Calculated properties

With HSE06 with spin-orbit coupling where it matters, over all directions, we obtain for Mg2GeSiN4 [Pmn2_1, No. 31] a conduction-band effective mass of 0.32 mₑ.

With RPBE, we obtain for the (10-10) surface of DyMn6Ge6 [P6/mmm] a hydrogen adsorption energy calculated with the RPBE functional of -0.36 eV, a nitrogen adsorption energy calculated with the RPBE functional of -1.14 eV and a RPBE adsorption energy of H relative to that of N of 0.785 eV.

With r2SCAN meta-GGA, we obtain for the (112) surface plane of Ag3BeTe4 [I-42m, No. 121] a surface energy γ of 0.14 J/m^2.

Calculations on Ni6AlGe [Fm-3m] with r2SCAN meta-GGA yield a rigidity modulus of 101 GPa and an E of 261 GPa.

Calculations on Ni2V4O9 [Cc, No. 9] with r2SCAN+U yield a rigidity modulus of 89 GPa and an E of 233 GPa.

With r2SCAN meta-GGA, we obtain for Th2Ge [I4/mcm, No. 140] a bulk modulus K of 83 GPa.

With HSE06+D3, we obtain for Cd3BeTe4 [P-43m, No. 215] a calculated energy band gap of 2.26 eV.

With the study of a defect (r2SCAN, against HSE06's band edges), we obtain for a Mn(Ir) center in Ir3Si5 [P2_1/c, No. 14] a defect formation energy E_f (EF at midgap, most favorable chemical potentials) of 0.00 eV.